DFT results

With PBE, we obtain for CeOsSi2 [Immm] a net moment of 0.05 μB per atom.
With r2SCAN, we obtain for Mn$_{2}$GaN$_{4}$ [Fd$\bar{3}$m] a net moment of 0.71 μB per atom.
With r2SCAN, we obtain for calcium arsenide (Ca$_{3}$As$_{2}$) [P$\bar{3}$m1] a net moment of 0.00 μB per atom.
With r2SCAN, we obtain for Nb$_{4}$Ir$_{4}$Ga$_{4}$Al [P$\bar{4}$3m] a net moment of 0.00 μB per atom.